First-principles data

At the DFT-r2SCAN level, UIrCP [P4/nmm] shows an E_f of -0.5 eV per atom.
According to DFT-r2SCAN, O6PaRa2Tl [R-3] has an E_f of -2.8 eV per atom.
According to r2SCAN+rVV10, Pt2Rb3S10Sc3 [Cm] has an E_f of -1.5 eV per atom.
At the DFT-r2SCAN level, Sr2MnO2Cl2 [I4/mmm] shows an E_f of -2.6 eV per atom.
According to r2SCAN+U+rVV10, FeH3O3 [Pc] has an E_f of -1.3 eV per atom. Experimentally, FeH3O3 (amorphous) has a formation enthalpy of -196.7 kcal/mol (298 K).
According to DFT-r2SCAN, KNaBe2H6 [I4/mmm] has an E_f of -0.2 eV per atom.
According to DFT-r2SCAN, LiO4ScTi [C2] has an E_f of -3.3 eV per atom.
At the optB86b-vdW level, BaPb2Sb2 [P-3m1] shows an E_f of -0.5 eV per atom.
At the r2SCAN+rVV10 level, OSeTi [R-3m] shows an E_f of -2.3 eV per atom.
At the DFT-r2SCAN level, CeCoGa [C2/m] shows an E_f of -0.5 eV per atom.
At the DFT-r2SCAN level, BEuGaO4 [P63] shows an E_f of -2.6 eV per atom.
At the DFT-r2SCAN level, Tl2Pt3S4 [Fmmm] shows an E_f of -0.5 eV per atom.
At the DFT-r2SCAN level, spinel CdLu2S4 shows an E_f of -1.9 eV per atom.
At the DFT-r2SCAN level, BaHgTl [P63/mmc] shows an E_f of -0.5 eV per atom.
At the DFT-r2SCAN level, Cl5CoSc4 [C2/m] shows an E_f of -1.7 eV per atom.
At the r2SCAN+U level, F7NbV [R3] shows an E_f of -3.2 eV per atom.
At the DFT-r2SCAN level, Ba2OSe [Pmmn] shows an E_f of -2.6 eV per atom.
At the DFT-r2SCAN level, Mg5Tl3Tm [Amm2] shows an E_f of -0.1 eV per atom.
According to DFT-r2SCAN, Cs2Au5 [P63/mmc] has an E_f of -0.2 eV per atom.
At the DFT-r2SCAN level, BrInS [P21/m] shows an E_f of -0.9 eV per atom.
According to DFT-r2SCAN, Bi2Ni3S2 [F222] has an E_f of -0.3 eV per atom.
According to DFT-r2SCAN, Ba5OTe4 [P4/nmm] has an E_f of -2.3 eV per atom.
At the DFT-r2SCAN level, Li14O14Pb3Rb2 [Immm] shows an E_f of -1.8 eV per atom.
According to r2SCAN+U, CrFe2O4 [Cmc21] has an E_f of -1.8 eV per atom.
At the r2SCAN+rVV10 level, K2P2Si [Ibam] shows an E_f of -0.6 eV per atom.
According to DFT-PBE, Al2C3Si [P63mc] has an E_f of 0.2 eV per atom.
According to r2SCAN+U+rVV10, Mn3PdO8 [R-3m] has an E_f of -1.4 eV per atom.
According to DFT-PBE, F5FeSn [P-1] has an E_f of -2.2 eV per atom.
At the DFT-PBE level, BP [Fm-3m] shows an E_f of 0.6 eV per atom. Experiment gives BP (phase not stated) a formation enthalpy of -27.6 kcal/mol (298 K, crystalline, fluorine bomb calorimetry).
According to DFT-PBE, Tl2WO4 [Fdd2] has an E_f of -1.7 eV per atom. In experiments on Tl2WO4 (phase not stated), the formation enthalpy is -1159 kJ/mol, or -1.716 eV/atom (298 K).
According to DFT-r2SCAN, Li4Mn2P3 [Imm2] has an E_f of -0.7 eV per atom.
At the DFT-r2SCAN level, O5TaV [Cmcm] shows an E_f of -2.8 eV per atom.